Compound & Symmetry & Method & Formation energy [eV per atom] \\
\hline
La2CAt2 & P-3m1, #164 & r²SCAN+D3(BJ) & -1.1 \\
Ni5PdPtRu & P4/mmm, #123 & GGA-PBEsol & 0.1 \\
AuTa & P4/mmm, #123 & OFR2 & -0.1 \\
Cu5NiRh & Cm, #8 & PET-OMat-S (machine-learned potential) & 0.0 \\